Simulation summary

## amorphous GaZnO_x (Ga/Zn = 1/1), O atom (neighbours Ga at 1.83 Å (which has 4 O), Ga at 1.87 Å (4 O), Zn at 1.93 Å (3 O); 2.88 Å from the defect) at an O vacancy holding two H (charge 0; as two H on metals; the missing O was bonded to 2 Ga and 1 Zn; nearest metals Ga at 1.8 Å, Ga at 2.1 Å, Zn at 2.1 Å, Ga at 3.5 Å and Zn at 3.7 Å)
DFT (r2SCAN) results
remark: not checked against measurements; a learned potential made the glass; with the core hole its sign may differ
initial-state chemical shift of the O 1s binding energy from its mean in the defect-free film: 0.27 eV
change in the atom's initial-state O 1s binding energy on introducing the defect: 0.35 eV

## Hf0.5Zr0.5O2:Lu (Pca2₁, 6.25% cation-site substitution, 1.56% of O sites vacant for charge balance), (001) film, in-plane biaxial strain +2%, a single quasi-random Hf15Zr15Lu2O63 configuration, best (lowest) unconstrained path found for reversing P in 32 f.u.
HSE06 on r2SCAN+rVV10 geometries results
calculated E_gap (at the transition state): 5.10 eV

## reactant-side complex along the gas-phase abstraction path from HfF4 + GeH3 to HfF3 + GeH3F, multiplicity: doublet
ωB97M-V//ωB97X-D3(BJ) results
remark: not checked against measurements; strong spin-orbit coupling is left out
relative enthalpy ΔH at 298 K (isolated reactants taken as zero): -10.2 kJ/mol

## Mo(CO)6 adsorbed on GaN(0001), with NH2 on three in four of the top Ga atoms and NH3 on the rest, coverage 0.95 per nm², intact
r2SCAN+rVV10 results
remark: the slab has an unscreened polarization field
net atoms-in-molecules (Bader) charge on the adsorbate: -0.03 e
shift in the local vacuum level above the surface upon adsorption: 0.04 eV

## Ru(EtCp)2 adsorbed on Ru(10-15) precovered with 5.9 O per nm², cell cross-section 1.69 nm^2
RPBE//rev-vdW-DF2 results
remark: the same calculation in rev-vdW-DF2 missed its lab check on clean surfaces; the layer rearranges into a higher form than its reference, and a lower one may exist; an adsorbate's ring lies on the surface, and has nearly left its metal; an adsorbed state may be short-lived; the search may have missed a lower arrangement of the layer
adsorbate binding energy (negative = attractive): 0.81 eV
weakening of adsorption relative to the clean surface (positive if weaker): 0.52 eV

## diffusion of the interstitial O along the coincidence interface of RuAl(110) with Ta-terminated WC-type TaN(0001), 6:10 heterointerface supercell, azimuthal angle 24.7°, misfit strain of 1.6% and -0.5% accommodated in TaN
DFT (r2SCAN) results
remark: this method missed its lab check; an idealized interface
segregation energy of the defect from the RuAl lattice interior (negative = trapped at the boundary): -1.70 eV

## 2-atom Nb nanocluster on β-Si3N4(10-10) whose surface holds 4.5 NH2 and 4.5 NH per nm², adsorbed without reacting with the surface
HSE06+D3(BJ)//r2SCAN+rVV10 results
remark: the same calculation in r2SCAN+rVV10 missed its lab check; may include a change of the surface itself; rests on an intact structure that is metastable against reacting with the surface; the flat form isn't level
E(heaped or upright) − E(flat-lying): -0.19 eV

## hydroxylated wurtzite ZnO(10-10) with 3.0 on-top OH, 3.0 μ-OH and 3.0 H2O per square nanometre, surface O atom (bonded to H and Zn, and to Zr of the adsorbate; donating an H bond to O; level with the adsorbate-free surface's top heavy atom) beside the adsorbed product of the step O-H* + Zr(NMe2)4 → O-Zr(NMe2)3* + HNMe2, areal coverage of 0.75 per square nanometer
PBEsol ΔSCF on r2SCAN+rVV10 geometries results
remark: its lab check passed, but had no case like this; the product may have lower forms
BE(O 1s) relative to E_vac of the surface prior to adsorption (single-line experimental calibration): 535.47 eV
XPS chemical shift of O 1s from the substrate component: 0.43 eV

## activated complex in the gas-phase protolytic reaction between Sn(CH3)2(NH2)2 and NH3 that yields Sn(CH3)(NH2)3 and CH4, singlet PES
ωB97X-D3(BJ) results
absolute value of the imaginary frequency: 1398 cm^-1
sum of Hirshfeld charges on the atoms of the first reactant: -0.11 e

## F-doped ferromagnetic Ni(100) (one Ni site substituted, 1.7 Å below the surface)
r2SCAN+rVV10 on rescaled rev-vdW-DF2 geometries results
remark: the same calculation in rev-vdW-DF2 missed its lab check on pure metals; metastable, as the impurity lies over 1 eV lower away from the site
formation energy of substitutional F on the Ni site, with μ_F from gas-phase HF − ½ H2 and μ_Ni from ferromagnetic bulk Ni: 2.86 eV
segregation energy ΔE_seg referenced to a like site 5.2 Å beneath the surface (negative values favour this site): -0.10 eV

## divanadium nitride (P-31m, no. 162), Rh replacing vanadium (Rh_V), chemical potentials bounded by the elemental phases or spontaneous vacancy formation, competing compounds not considered
optB86b-vdW on r2SCAN geometries results
remark: not checked against measurements
defect formation energy of dissolved Rh, V-rich chemical potentials, bulk Rh reference: 2.27 eV
defect formation energy of dissolved Rh, N-rich chemical potentials, bulk Rh reference: 0.62 eV

## the reaction SiH2I2* → SiHI2* + H* on Si-terminated tetragonal MoSi2(112) precovered with 6.5 Br per nm², 1.24 nm² cell
r2SCAN+rVV10//rev-vdW-DF2 results
remark: the same calculation in rev-vdW-DF2 missed its lab check on clean surfaces' barriers; the layer has a lower arrangement that the search missed; the surface itself rearranges; the layer rearranges into a higher form than its reference, and a lower one may exist; it binds differently on the clean surface
ΔE_TS relative to the clean surface (gas-phase reference for both): 1.37 eV

## Si3H8* → SiH3SiH2* + SiH3* on silicon-terminated tetragonal WSi2(112) with 4.8 preadsorbed CH3/nm², cell cross-section 1.24 nm^2
rev-vdW-DF2 results
remark: not checked against measurements; the layer rearranges into a higher form than its reference, and a lower one may exist
reaction energy with each species adsorbed separately: 0.46 eV

## amorphous GaZnO_x (Ga/Zn = 5/1), O atom (bonded to 3 Ga; 3.35 Å from the defect) at an O vacancy holding one H (charge +1; as H on metal; the missing O was bonded to 2 Ga and 1 Zn; nearest metals Ga at 2.0 Å, Ga at 2.0 Å, Zn at 2.6 Å, Ga at 3.1 Å and Ga at 3.3 Å)
DFT (r2SCAN) results
remark: not checked against measurements; a learned potential made the glass; without the cell's charged background, about 0.2 eV higher per unit of positive charge; with the core hole its sign may differ
initial-state chemical shift of the O 1s binding energy from its mean in the defect-free film: 0.28 eV
change in the atom's initial-state O 1s binding energy on introducing the defect: 0.07 eV

## hafnium dioxide (Pca21, no. 29), complex formed by Sr replacing Hf and N replacing O (Sr_Hf–N_O), charge 0, spin 1/2, on the O site with 3 Hf at a mean 2.10 Å, about C1 symmetry, nucleus: Hf with 7 O at 2.02 to 2.34 Å, 2.97 Å from the atom with the most spin
hybrid DFT (HSE06) results
remark: the electron may be partly the host's own
site spin magnetisation (Voronoi-cell integration): 0.008 electrons
p-projected spin magnetization within the atom's PAW sphere: 0.001 electrons
d contribution to the site's PAW-sphere spin magnetisation: 0.006 electrons

## O interstitial in amorphous In-Ga-Zn-O (In:Ga:Zn = 1:2:1), charge 0, as a peroxide ion, with O bonded to In at 2.11 Å, In at 2.21 Å, and O bonded to Zn at 2.03 Å, Zn at 2.21 Å, In at 2.25 Å
DFT (r2SCAN) results
remark: a learned potential made the glass
oxygen–oxygen bond length: 1.464 Å
highest harmonic frequency from a partial Hessian of the defect atoms only: 912 cm^-1
mean Bader charge on those oxygen atoms: -0.69 e